At the PBEsol ΔSCF on r²SCAN+rVV10 geometries level, a Hf atom (bonded to 3 N and 5 C, and to O of the surface) of intact adsorbed HfCp(NMe2)3 on amorphous HfO2 with 6.7 OH per nm² (coverage 0.84 per nm²) (remark: not checked against measurements; one small patch, and a learned potential made the glass; at best metastable, as a reacted form is lower; a bond of the surface opens; less sure for a transition metal in a compound) shows a ΔE_B(Hf 4f7/2) vs. gas-phase CpHf[N(CH3)2]3 (Hf bonded to 3 N and 5 C) of 0.08 eV.